{"formula": "the reaction CHC(C)O* + O* → CC(C)O* + OH* on Mo(321)", "xc": "rev-vdW-DF2", "d_TS(C-H), breaking bond [angstrom]": 1.48, "H-O bond length in the transition state (forming bond) [angstrom]": 1.22, "absolute value of the transition-state imaginary frequency, frozen slab [cm^-1]": 1462, "Q_ads^TS (Bader, net) [e]": -3.09, "ZPE(TS) − ZPE(reactant state) [eV]": -0.16}
{"formula": "CH3* dissociation to CH2* and H* on the Ru(0001) surface at a precoverage of 6.9 CH3 nm⁻²", "case": "cell cross-section 1.02 nm^2", "xc": "rev-vdW-DF2", "d_TS(C-H), breaking bond [angstrom]": 1.72, "absolute value of the transition-state imaginary frequency, frozen slab [cm^-1]": 720, "Q_ads^TS (Bader, net) [e]": -0.40, "ZPE(TS) − ZPE(reactant state) [eV]": -0.12}